[DFT (PBEsol)] Ce-doped tetragonal ZrO2 (P42/nmc) with 9.38% of the cation sites substituted, stress-free, one quasi-random Zr29Ce3O64 cell (remark: not checked against measurements): mean optical permittivity = 5.83
[transition-state theory on r2SCAN+rVV10] silicon (100)-(2×1) surface whose dimers each carry one NH2 and one H, with NH2 always on the same side of the row, etch step (*Si)2(*SiH)Si(NH2) + H2O(g) + H2O(g) → (*Si)(*SiH)Si(NH2)(OH) + *SiH + H2O(g) (H2O breaking the Si-Si back bond, with a second H2O as the proton's relay), 1.18 nm² cell (remark: this method missed its lab check on barriers): log10 of the rate constant of crossing the barrier in s⁻¹ (from the adsorbed state, 25 °C) = -16.7, log10 of the rate constant of crossing the barrier in s⁻¹ (from the adsorbed state, 250 °C) = -4.7, log10 of the rate constant of crossing the barrier in s⁻¹ (from the adsorbed state, 600 °C) = 1.6
[HSE06 ΔSCF on r2SCAN geometries] a-InGaZnO (In:Ga:Zn = 3:2:1), nearest metal to an H on metal at an O vacancy holding one H (charge +1) (remark: not checked against measurements; a learned potential made the glass; some sites include a lasting rearrangement of the glass): scatter (1σ) of the core-level In 3d binding-energy shift (over 5 sites where that is In) = 0.38 eV
[DFT (r2SCAN)] amorphous In-Ga-Zn oxide (In:Ga:Zn = 4:2:3), nearest metal to an H on metal at an O vacancy holding one H (charge -1; with two electrons trapped on metals) (remark: such values missed their lab check; a learned potential made the glass; most sites may ionize in a larger cell; most sites are probably less stable than at charge +1): size of the quadrupole coupling C_Q of ⁶⁷Zn (mean over 5 sites where that is Zn) = 20.5 MHz, size of the quadrupole coupling C_Q of ⁶⁷Zn (lowest of 5 sites where that is Zn) = 15.0 MHz, size of the quadrupole coupling C_Q of ⁶⁷Zn (highest of 5 sites where that is Zn) = 25.6 MHz, scatter (1σ) of the size of the quadrupole coupling C_Q of ⁶⁷Zn (over 5 sites where that is Zn) = 4.6 MHz
[ωB97M-V/SMD//B3LYP-D4 with 12 explicit outer waters and a learned potential's vibrations] the aqueous conversion of [In(C5HF6O2)(H2O)4]²⁺ (octahedral, singlet, ligand bound by 2 carbonyl O) to [In(C5HF6O2)(H2O)5]²⁺ (pentagonal bipyramidal, singlet, ligand bound by 2 carbonyl O), balanced by liquid water; ligand, in any protonation state: hexafluoroacetylacetonate (remark: not checked against measurements; unsure by about 10 kJ/mol): standard Gibbs energy change at 25 °C = 31.0 kJ/mol
[ωB97M-V//ωB97X-D3(BJ)] the gas-phase dissociative ionization e⁻ + SiHMe2 → SiMe2 + H⁺ + 2 e⁻ (remark: not checked against measurements): thermochemical threshold energy at 0 K = 16.13 eV
[rev-vdW-DF2//r2SCAN+rVV10] otherwise clean Si(001)-2×1 in which one Sb atom sits in the nearest like top site that has no bond to the site, reaction Cl* + H* → HCl(g) (recombinative desorption) at the two atoms of one dimer (Si-Cl and Si-H), 2.36 nm² cell (remark: r2SCAN+rVV10 missed its lab check on barriers; the saddle may be that of another motion): activation barrier = 2.45 eV, reverse barrier (from the adsorbed products) = 0.03 eV, overall barrier (largest rise from any state to a later one, desorption included) = 2.71 eV
[PBEsol + defect scattering theory] ZrAl3 in I4/mmm, Mg-on-Al substitution (Mg_Al), the 4d Al site, D023 structure (remark: not checked against measurements): residual resistivity in the dilute limit (averaged over directions) = 2.50 μΩ cm per at.%
[r2SCAN+rVV10//rev-vdW-DF2] the reaction RuOF* → RuO* + F* on Ru(0001) precovered with 5.9 N per nm², 1.02 nm² cell (remark: this method puts whole depositions too far uphill): reaction energy (each species adsorbed separately) = -0.05 eV
[rev-vdW-DF2] H2Se on an initially clean (111) surface of CoSi2, topmost layers Si-Co-Si, coverage 0.91 per nm², intact (remark: at best metastable, as a reacted form is lower in r2SCAN+rVV10): shortest bond from adsorbate Se to surface Co = 2.40 Å
[DFT (r2SCAN)] Si substitution for Al at the (112)[1-10] symmetric tilt GB in CuAl2 (θ phase), one solute atom per 0.83 nm² (remark: not checked against measurements; the fracture surfaces are metastable): Rice-Wang change in the work of separation per solute atom (negative if embrittling) (solute left where the cleavage finds it) = -0.23 eV, change in the work of separation per area (solute left where the cleavage finds it) = -0.04 J/m², free-surface segregation energy from a substitutional site in bulk CuAl2 (negative if bound) (solute left where the cleavage finds it) = -0.31 eV
[hybrid DFT (HSE06)] hexagonal GaN, Mo-on-Ga substitution (Mo_Ga), charge +1, 2 unpaired electrons (remark: from a small supercell, whose images affect the defect strongly): on-site force constant of Mo (softest direction) = 18.9 eV/Å², on-site force constant of Mo (intermediate direction) = 24.2 eV/Å², on-site force constant of Mo (stiffest direction) = 24.2 eV/Å²